Calculated properties

| Compound | Symmetry | Case | Theory | Remark | Result |
|---|---|---|---|---|---|
| BiMgF7 | Imma | - | r²SCAN | - | mean voltage with Li down to 1.5 V 3.99 V; capacity for Li down to 1.5 V 366 mAh/g; change of volume with Li down to 1.5 V 1 % |
| FeLa2O5 | No. 36 | - | r²SCAN+U | the magnetic order is undecided | net moment 0.50 μB/atom |
| MnSr2SbO6 | No. 12 | - | r²SCAN | - | energy of formation -2.48 eV/atom |
| LiOH·3H2O | No. 11 | - | r²SCAN+D4 | - | net moment 0.00 μB/atom |
| PtZnSeO6 | No. 149 | - | r²SCAN | - | energy of formation -0.83 eV/atom |
| Ir4EuNaP4 | No. 123 | - | r²SCAN | - | largest atomic moment 6.85 μB; magnetisation 0.48 T; size of the spin polarisation at Fermi level 15 %; lead of parallel spins over the best other order 0.0 meV per magnetic atom |
| AgCsSiAs2 | No. 66 | - | r²SCAN | - | shear modulus 12 GPa; Young's modulus 31 GPa |
| Ca2TiTaO6 | P21/c | - | r²SCAN | - | largest atomic moment 0.51 μB; magnetisation 0.00 T; size of the spin polarisation at Fermi level 0.0 %; lead of parallel spins over the best other order -7 meV per magnetic atom |
| AlMnIr2 | No. 221 | - | r²SCAN | - | lead of the lowest order, collinear or not, over parallel spins 59 meV per magnetic atom |
| Al5Sc4La | No. 166 | without spin polarization | r²SCAN | - | bulk modulus 71 GPa |
| CoF3 | No. 65 | double counting: following, kelvin: 600 | PBEsol+DMFT at 600 K, paramagnetic | - | paramagnet's gap by DMFT 3.9 eV; paramagnet's largest lasting local moment along one axis by DMFT 3.8 μB; largest instantaneous local moment along one axis by DMFT 3.82 μB |
| MoCrZnS4 | No. 44 | - | r²SCAN | - | volume 18.2 Å³/atom |